Calculated properties

PBEsol predicts that Sn solute at the bcc Mo Σ5 (001) twist grain boundary (solute concentration at the boundary of 1 atom/0.99 nm²) (remark: only its sign in r2SCAN was checked against measurements) has a change in ideal work of separation per segregant atom, Rice-Wang thermodynamic model, segregant remaining at its as-fractured site (negative if embrittling) of -1.46 eV.
r2SCAN predicts that Ni at the Σ11 (113)[1-10] symmetric tilt grain boundary in fcc Cu (one solute atom per 0.85 nm²) (remark: only its sign was checked against measurements) has a Rice-Wang embrittlement energy per solute atom, signed negative for embrittlers and positive for cohesion enhancers, solute at its lowest-energy site on either fracture surface of -0.03 eV and a change in ideal work of separation per area, solute in its most stable free-surface site on either side of -0.01 J/m².